First-principles data

According to HSE, the Li-Fe pair (Li<sub>Ga</sub>–Fe<sub>Ga</sub>) in hexagonal gallium nitride (charge 0, spin 5/2, about C1 symmetry, nucleus: Ga with 4 N at 1.93 to 1.96 Å, 3.2 Å from the atom with the most spin) (remark: the ground state is unsure; may be spin-contaminated; the isotropic part lacks core polarization) has an isotropic ⁶⁹Ga hyperfine coupling a of 19.0 MHz and an axial ⁶⁹Ga hyperfine coupling b (A∥ = a + 2b) of 1.76 MHz. At the DD-PBE0 on HSE06 geometries level, a Re-on-Ga substitution in monoclinic gallium oxide (charge +2, spin 1, on the Ga site with 6 O at a mean 2.00 Å, about C1 symmetry, nucleus: Ga with 6 O at 1.90 to 2.12 Å, 3.13 Å from the atom with the most spin) (remark: the isotropic part lacks core polarization) shows an isotropic ⁶⁹Ga hyperfine coupling a of 64.0 MHz and an axial ⁶⁹Ga hyperfine coupling b (A∥ = a + 2b) of 2.22 MHz. At the PBEsol on HSE06 geometries level, interstitial W in zinc-blende GaAs [F-43m] (charge +3, spin 3/2, about Td symmetry, nucleus: Ga with 4 As at 2.37 to 2.53 Å and 1 W at 2.69 Å, 2.69 Å from the atom with the most spin, mean of 4 alike) (remark: the isotropic part lacks core polarization) shows an isotropic ⁶⁹Ga hyperfine coupling a of -20.7 MHz and an axial ⁶⁹Ga hyperfine coupling b (A∥ = a + 2b) of -0.25 MHz. According to HSE, Li on Ga's site in zinc-blende GaP [F-43m] (charge -1, spin 1/2, about C3v symmetry, nucleus: Ga with 4 P at 2.36 to 2.37 Å, 4.39 Å from the atom with the most spin, mean of 3 alike) (remark: the isotropic part lacks core polarization) has an isotropic ⁶⁹Ga hyperfine coupling a of -13.9 MHz and an axial ⁶⁹Ga hyperfine coupling b (A∥ = a + 2b) of -0.31 MHz.